DFT results

Na2CdSnCl6 (R3) by HSE06 hybrid DFT → ΔE_f -1.44 eV per atom